formula	case	theory	remark	result
La-for-Al substitution in the amorphous Al₂O₃ layer of an Ru(0001)-electrode stack	4.1 Å from the electrode's outer plane at interface 1, in the amorphous Al2O3, at a site bonded to 5 O, 10.5×10¹³ per cm²	LAK	one site in one model; the defect moves or rebonds away from this site	number of Bader electrons that the electrode gains from the defect -0.01; Bader charge of the La atom 2.18 e
Mg replacing Hf in the Mo(110)/m-HfO₂(010)/Mo(110) MIM stack	2.8 Å from the electrode's outer plane at interface 1, at a site bonded to 1 Mo + 5 O, 9.4×10¹³ per cm²	DFT (r2SCAN)	one site in one model; includes another atom's leaving its site	number of Bader electrons that the electrode gains from the defect -0.67; length of the Mg atom's shortest bond, to O 1.970 Å; Bader charge of the Mg atom 1.72 e
Y on Hf's site in a stack of monoclinic HfO2(010) between TiN(001) electrodes with 3.7 more O per nm²	2.8 Å from the electrode's outer plane at interface 1, at a site bonded to 6 O, 9.4×10¹³ per cm²	DFT (r2SCAN)	one site in one model	number of Bader electrons that the electrode gains from the defect -0.27; length of the Y atom's shortest bond, to O 2.140 Å; Bader charge of the Y atom 2.25 e